DFT results

| Formula | Symmetry | Case | Theory | Remark | Result |
|---|---|---|---|---|---|
| an O vacancy with added 2 H near the interface of amorphous Al2O3 on β-Ga2O3(-201) | - | 3.3 Å into the β-Ga2O3 from interface 1 | HSE06 | one site in one model; a metastable level; this method missed its lab check | ε(+1/0) − E_VBM(β-Ga2O3) 2.54 eV |
| aniline adsorbed on Pt(111), with a quarter layer of O in fcc hollows (2×2) | - | coverage 0.94 per nm², intact | r²SCAN+rVV10 | a bond of the surface opens | net Bader charge of the adsorbate 1.37 e; adsorbate-induced work-function shift, Δφ -1.29 eV |
| bare, unpassivated (-111) surface of the monoclinic polymorph of ZrO2 | - | Co atom (in C12H10Co2O6; bonded to 4 C and Co, and to O of the surface) of reacted dicobalt hexacarbonyl tert-butylacetylene (rearranged), adsorbed at an areal density of 0.75/nm² | HSE06 ΔSCF on r²SCAN+rVV10 geometries | not checked against measurements; other products may be lower; less sure for a transition metal in a compound | core-level Co 2p3/2 binding-energy shift (relative to Co bonded to 5 C and Co in gaseous CCTBA) -0.02 eV |
| aqueous HO2⁻ etch step that breaks the Si-N bond of the SiCN model cluster Si(CH2SiH3)(OH)2-NHSiH3 but not the etchant's O-O bond | - | extra explicit waters: 3, etchant: 1 M, mechanism: associative | ωB97M-V/SMD//B3LYP-D4 | this method missed its lab check | electronic energy of the exit-channel complex relative to the separated-reactant asymptote -81.6 kJ mol⁻¹ |
| β-Si3N4 | P63/m | B on Si's site next to Si on N's site, on the N site with 3 Si neighbours at a mean 1.74 Å, net spin 1 μB at charge -1 and 0 μB at charge -2, in a metastable form at charge -1 | HSE06 | one charge is never the lowest (negative U); the same atoms are lower as another defect; such energies were too low in their lab check | classical (Franck-Condon) emission energy for radiative electron capture at charge -1 1.28 eV; vertical photoionization energy for electron emission from charge state -2 3.20 eV; vertical luminescence energy for valence-band hole capture, initial defect charge -2 2.56 eV; vertical optical transition energy for hole ionization at q = -1 4.48 eV |
| AlH3* → AlH2* + H* on the Al-terminated Ni2Al3(10-11) surface | - | - | harmonic transition-state theory on RPBE//rev-vdW-DF2 | - | log10 of the forward rate constant in s⁻¹ at 200 °C 10.6; log10 of the forward rate constant in s⁻¹ at 300 °C 11.2; log10 of the forward rate constant in s⁻¹ at 400 °C 11.7; log10 of the reverse rate constant in s⁻¹ at 300 °C, per site at unit coverages 10.3; log10 of the reaction probability per gas-surface collision at 300 °C 0.0 |
| ScF3(100) at its sixfold site | - | reaction Sc* + 3 F* + HCOOH(g) → Sc vacancy + ScF2(HCOO)(g) + HF(g) at a top Sc atom (originally bonded to 6 F), 1.62 nm² cell | rev-vdW-DF2//r²SCAN+rVV10 | r2SCAN+rVV10 missed its lab check on which materials etch; includes a rearrangement of the surface; the vacancy's form may be peculiar to r2SCAN+rVV10 | net reaction energy per atom removed 4.03 eV |
| clean α-quartz SiO2(0001), reconstructed with Si–O–Si bridges | - | C atom (bonded to 3 H and C; one of 2 alike) of intact adsorbed AlMe2(OiPr), adsorbed at an areal density of 0.70/nm² | HSE06 ΔSCF on r²SCAN+rVV10 geometries | not checked against measurements | chemical shift of the C 1s binding energy against C with 3 H and one C as neighbours in the free AlMe2(OiPr) molecule 0.29 eV |
| Pd substitutional for Al at the θ-CuAl2 (211) twin boundary | - | one impurity atom per 0.74 nm² | PBEsol | not checked against measurements | change in Griffith work of interfacial separation per solute atom (Rice-Wang, negative if embrittling), solute at the energetically preferred site on either fracture surface -0.01 eV |
| reaction intermediate of MoI4 + N2H4 → Mo(NH2)2I4 (oxidative addition, gas phase) | - | triplet, both the breaking and the forming bonds present | ωB97M-V//ωB97X-D3(BJ) | not checked against measurements | enthalpy minus the summed enthalpies of the isolated reactants, all at 298 K -113.9 kJ mol⁻¹ |
| HfZrO4 (HZO) | Pc | N substituting for O next to Al substituting for Zr (NO–AlZr), polar orthorhombic phase, Hf and Zr in alternate (001) planes, charge +1, spin 1/2, on the O site with 1 Hf and 2 Zr at a mean 2.11 Å, about C1 symmetry, nucleus: Hf with 7 O at 2.05 to 2.27 Å, 3.06 Å from the atom with the most spin | HSE06 | the isotropic part lacks core polarization | principal component of A(¹⁷⁷Hf) with the smallest absolute value 25.4 MHz; ¹⁷⁷Hf HFC principal value Aii (second largest in magnitude) 25.6 MHz; principal component of A(¹⁷⁷Hf) with the largest absolute value 32.3 MHz |
| interstitial hydrogen close to the interface of a HfO2/SiO2 bilayer on (001)-oriented Si0.75Ge0.25 biaxially strained to the Si lattice constant | - | 0.3 Å into the amorphous SiO2 from interface 4, the lower (001) face of Si0.75Ge0.25 against SiO2, bonded to 1 O at charge +1, bonded to 1 Si at charge -1, Fermi level at the VBM of Si0.75Ge0.25, against H2 molecules | HSE06 | one site in one model; its depth differs with its charge; not checked against measurements | defect formation energy in charge state +1 0.20 eV |
| gas-phase dissociative electron attachment e⁻ + Cu(nacnac)(SMe2) → Cu(SMe2)⁻ (as loosely held pieces) + nacnac | - | nacnac: N,N'-dimethyl-2,4-pentanediiminato | ωB97M-V//ωB97X-D3(BJ) | not checked against measurements; a ground state's spin is unsure | thermodynamic threshold (T = 0 K) 3.10 eV |
| Ir interstitial in a-CaMgSi2O6 | - | defect charge 0, energetically preferred site of each cell, arithmetic mean over cells | r2SCAN | a learned potential made the glass | Bader partial charge of iridium -0.29 e; total spin moment of the cell 1 μ_B |
| amorphous InGaZnO4 with 6.9 OH per nm² | - | band of the O-H stretch of OH bonded to Ga and W (one mode per cell) at the reacting site after the step O-WF5* + H2O → O-WF4(OH)* + HF (earlier: WF6 binds at O-H and loses F as HF), 1.2 nm² cell | PBEsol | such values missed their lab check in r2SCAN+rVV10; one small patch, and a learned potential made the glass; the product may have lower forms | harmonic vibrational wavenumber ν̃ 3686 cm-1 |
| polar orthorhombic (Pca21) ZrO2 with Ba on 6.25% of the cation sites and compensating vacancies on 3.12% of the O sites | - | clamped to the polar phase's (111) plane at -2% biaxial strain, in its own lowest orientation, one quasi-random Zr30Ba2O62 cell | PBEsol | not checked against measurements | energy relative to the polar orthorhombic Pca2_1 film 0.0 meV per formula unit |